When Mg at the Σ5 (210)[001] symmetric tilt grain boundary in bcc Mo (one solute atom per 0.89 nm²) is calculated with r²SCAN (remark: not checked against measurements), the energy change on moving the solute from a substitutional site in bulk Mo to the free-surface site where cleavage leaves it is -1.33 eV.